Calculated properties

[r2SCAN0] V2Pt2S3Se5 (Cm), Cl substitutional on S (site 2 of 3), 1 in 6: computed maximum bandgap in the neighbourhood of the Fermi energy = 1.047 eV, computed electronic gap between occupied and empty levels = 1.047 eV, total spin moment ms of the cell = 5 μB, largest on-site spin moment = 1.944 μB
[DFT-HSE06] double perovskite LiLa2RuO6, neutral missing La atom, 40-atom cell (remark: not the ground state; doubtful): computed maximum bandgap in the neighbourhood of the Fermi energy = 0.904 eV
[GW (G0W0@r2SCAN)] YGaAl6N8 (P-42m), neutral missing Al atom (site 1 of 3), 32-atom cell (remark: doubtful: the cell, or its vacuum, may be too small for this result): computed maximum bandgap in the neighbourhood of the Fermi energy = 1.675 eV, computed electronic gap between occupied and empty levels = 1.675 eV
[DFT-HSE06] Pb5SSe2Te2 (Fmm2), Br substituting for Te (site 1 of 2), 1 in 6: computed maximum bandgap in the neighbourhood of the Fermi energy = 0.844 eV, computed electronic gap between occupied and empty levels = 0.000 eV
[DFT-HSE06] Be2HgZnTe4 (P3m1), Bi substitutional on Te (next to 1 Be and 3 Zn), 1 in 16: computed maximum bandgap in the neighbourhood of the Fermi energy = 1.194 eV, computed electronic gap between occupied and empty levels = 0.000 eV
[DD-PBE0] LaSbO4 (lanthanum orthoantimonate) (C2/c), Sr substitutional on La, 1 in 8: computed maximum bandgap in the neighbourhood of the Fermi energy = 3.720 eV, computed electronic gap between occupied and empty levels = 0.671 eV, total spin moment ms of the cell = 1 μB, largest on-site spin moment = 0.308 μB
[r2SCAN0] Zn2SeTe (P3m1), neutral Te vacancy (site 3 of 4), 48-atom cell: computed maximum bandgap in the neighbourhood of the Fermi energy = 2.180 eV, computed electronic gap between occupied and empty levels = 2.180 eV [experiment: undoped ZnSe0.5Te0.5 (alloy, F-43m): band gap 2.12 eV]
[r2SCAN+rVV10] wurtz-kesterite Li2ZnSnSe4, Na substitutional on Li (site 1 of 2), 1 in 8: computed maximum bandgap in the neighbourhood of the Fermi energy = 2.064 eV, computed electronic gap between occupied and empty levels = 2.064 eV [experiment: undoped Li2ZnSnSe4 (monoclinic, Pc): band gap 1.87 eV]